compound & case & functional & result \\
\hline
clean RuAl(110) surface & surface Al atom (bonded to 6 Ru and 4 Al, and to C of the adsorbate; level with the adsorbate-free surface's top heavy atom) beside intact adsorbed CH2, coverage 1.00 × 10¹⁴ cm⁻² & r2SCAN+rVV10 & Al-Ru bond length (min) 2.54 angstrom; length of the longest aluminum–ruthenium bond 2.60 angstrom; shortest Al–Al bond 2.95 angstrom; longest Al–Al bond length 2.97 angstrom; Al–C bond length to the adsorbate 2.19 angstrom \\
gaseous TaCl4I⁻ & doublet, anion of: tetrachloroiodotantalum & ωB97X-D3(BJ) & highest Hirshfeld atomic spin density on any Cl atom 0.06; Hirshfeld spin population on the I atom 0.06 \\